r²SCAN predicts that a (11-1) slab of monoclinic Zn16Si7CO32 [Cm] has a surface energy γ of 1.0 J/m2. r²SCAN predicts that a (121) slab of orthorhombic Ca3Au4Ga4 [Immm] (remark: on (121), with the saddle 0.52 eV below the gas) has a dissociative adsorption barrier of gas-phase H2O (r2SCAN) of 0.00 eV.